First-principles data

r2SCAN run on Sn substituting for Ni at the Σ3 (112)[1-10] symmetric tilt grain boundary in CsCl-type NiAl, 4.98 solute atoms per nm² (remark: the solute changed the boundary's structure) finished: shortest Sn-Ni distance = 2.59 Å, shortest Sn-Al distance = 2.66 Å, expansion normal to the boundary, relative to the clean one = 1.13 Å